Simulation summary

| Compound | Case | Method | Remark | Result |
|---|---|---|---|---|
| Si-terminated C49-TiSi2(021) with one Ti atom 4.2 Å below the surface replaced by Ni | axes a < c < b | rev-vdW-DF2 | the real surface would probably be partly covered by its own adatoms | Ni height above the topmost atoms of the clean surface -4.06 Å; deviation of the nickel atom from the regular lattice position 0.57 Å; Ni–Si nearest-neighbour distance 2.29 Å; atoms-in-molecules (AIM) charge of nickel -0.40 e; Δr_max (host atoms) 0.17 Å |
| substitutional Ni at the Si site 0.7 Å below the Si/Ti-terminated TiSi(210) surface | axes b < c < a | rev-vdW-DF2 | - | Ni height above the topmost atoms of the clean surface -0.89 Å; deviation of the nickel atom from the regular lattice position 0.23 Å; Ni–Si nearest-neighbour distance 2.34 Å; Ni–Ti nearest-neighbour distance 2.44 Å; atoms-in-molecules (AIM) charge of nickel -1.18 e; Δr_max (host atoms) 0.12 Å |